Crystal & System & Method & Ti–O interatomic distance for the new bond in the product structure [Å] \\
\hline
hydroxylated monoclinic ZrO$_2$($\bar{1}$11), with 4.5 bridging OH per nm² & reaction O-H* + Ti(OiPr)4 → O-Ti(OiPr)3* + iPrOH (first ligand exchange), 1.33 nm² cell & r2SCAN+rVV10 & 1.76 \\